## Sn8Fe7 [P2/m]
r2SCAN meta-GGA results
net spin moment (with spin-orbit coupling): 16.93 μB per formula unit

## Al2InRbI8 [P-3]
r2SCAN+rVV10 results
field gradient Vzz (Rb): 0.21 ×10²¹ V/m²
field gradient's asymmetry (Rb): 0.00
quadrupole coupling size (Rb): 0.679 MHz
highest NQR line (Rb): 0.340 MHz
field gradient Vzz (In): -1.94 ×10²¹ V/m²
field gradient's asymmetry (In): 0.00

## PtNi3 [Pnma]
r2SCAN meta-GGA results
shear modulus: 89.2 GPa
Young's modulus: 235 GPa
Poisson ratio: 0.31
density: 12.8 g/cm³
hydrostatic bulk modulus: 210 GPa
universal anisotropy index: 0.14

## BiFe2Y6 [Immm]
r2SCAN meta-GGA results
volume: 27.1 Å³/atom

## Y6Ru5Au [Immm]
r2SCAN meta-GGA results
energy of formation: -0.42 eV/atom

## CoNdH6 [R-3m]
r2SCAN meta-GGA results
mean electron mass: 0.67 m_e

## SnRhMnO6 [P42nm]
r2SCAN+U results
mean electron mass: 6.50 m_e

## RhCe2Si3 [P6/mmm]
r2SCAN meta-GGA results
site moments (Rh): -0.06 μB

## CsIn2AcBr6 [R3]
r2SCAN+rVV10 results
electron mass (in the ab plane): 1.3 m_e
electron mass (along c): 1.2 m_e

## GaPtMgSc [F-43m]
r2SCAN meta-GGA results
calculated band gap: 0.00 eV

## InMgCaBa [F-43m]
r2SCAN meta-GGA results
states at the Fermi level: 0.72 per eV per atom

## PaSc2Li2Se6 [C2/m]
r2SCAN meta-GGA results
magnetisation: 0.044 T